First-principles data

| formula | symmetry | case | theory | remark | surface formation energy [J/m²] |
|---|---|---|---|---|---|
| rhenium triboride | P-6m2 | (10-10) surface plane | r2SCAN | - | 2.89 |
| GaCo3Fe8 | P4/mmm | (001) surface plane | r2SCAN | - | 2.16 |
| Co2OsGe4 | I41/a | (103) surface, no spin | r2SCAN | - | 1.51 |
| double perovskite In2MnNiO6 | - | (11-2) surface plane | r2SCAN+U | - | 1.48 |
| Tc8ZrSc3 | P3m1 | (10-10) surface plane | r2SCAN | - | 2.35 |
| Hg2GeSe4 | I-42m | (101) surface plane | r2SCAN+rVV10 | - | 0.28 |
| SnNa2GeI3Br3 | P2_1/m | (20-3) surface plane | r2SCAN+rVV10 | - | 0.16 |
| TbTeF | P2_13 | (111) surface plane | r2SCAN | - | 0.58 |
| HgSn6 | Cmcm | (001) surface | r2SCAN+rVV10 | may be polar | 0.61 |
| alpha-germanium(II) selenide | Pnma | (100) surface plane | r2SCAN+D4 | - | 0.22 |
| beryllium telluride | P6_3mc | (21-30) surface plane | r2SCAN+rVV10 | - | 0.63 |
| Sr2BaPN | P6_3/mmc | (10-10) surface plane | r2SCAN | - | 0.60 |
| TiPoO4 | C2/c | (12-1) surface | r2SCAN | - | 0.71 |
| NbW3 | Immm | (112) surface | r2SCAN | - | 3.26 |
| AlHg2AgTe4 | I-42m | (101) surface plane | r2SCAN+rVV10 | perhaps lowered by a distortion | 0.33 |
| Cd2HgMgS4 | I-42m | (102) surface plane | r2SCAN+rVV10 | - | 0.57 |
| Pt2W | Immm | (031) surface plane | r2SCAN | - | 2.53 |
| BeGeN2 | Pna2_1 | (210) surface plane | r2SCAN | may be polar | 2.32 |
| K2CsP | P6_3mc | (21-30) surface plane | r2SCAN+rVV10 | - | 0.32 |
| beta-NaFeO2-type zinc germanium dinitride | - | (210) surface plane | r2SCAN | - | 1.93 |
| BiSb3As6 | R3m | (0001) surface plane | r2SCAN+rVV10 | - | 0.30 |
| AlGaCa2O5 | Ima2 | (211) surface plane | r2SCAN | - | 1.47 |
| GaIn8Ag3 | C2 | (111) surface plane | r2SCAN | - | 0.58 |
| RbLi3Lu2O5 | Cmcm | (001) surface | r2SCAN | - | 0.76 |